First-principles data

Q: What does r²SCAN give for a (112)-oriented surface of orthorhombic VFe₂B₄ (Immm)?
A: The E_vac − E_F is 4.81 eV.

Task: estimate the r2SCAN+rVV10 result for a (112̄2)-oriented surface of hexagonal Th₅Ge₃ (P6₃/mcm).
Answer: E_vac − E_F 3.26 eV